DFT results

1. baddeleyite (ZrO2), Ga-for-Zr substitution adjacent to a N-for-O substitution, charge +3, spin 1/2, on the O site with 3 Zr at a mean 2.09 Å, about C1 symmetry, nucleus: Zr with 7 O at 2.03 to 2.43 Å, 3.44 Å from the atom with the most spin: HSE06 ⁹¹Zr quadrupole coupling constant C_Q -44.3 MHz, quadrupole asymmetry parameter 0.50, local spin population from Voronoi analysis 0.005 electrons, N_s↑ − N_s↓ in the atom's PAW sphere 0.001 electrons, N_p↑ − N_p↓ in the atom's PAW sphere 0.001 electrons, atomic d spin population ρ_d (PAW sphere) 0.002 electrons
2. ordered Hf0.5Zr0.5O2 (Pc, No. 7), W-for-Hf substitution adjacent to an Y-for-Hf substitution, polar orthorhombic phase, Hf and Zr in alternate (001) planes, charge -1, spin 1, about C1 symmetry, nucleus: Zr with 7 O at 2.05 to 2.24 Å, 3.43 Å from the atom with the most spin: r2SCAN on HSE06 geometries (remark: not checked against measurements) ⁹¹Zr quadrupole coupling constant C_Q -18.8 MHz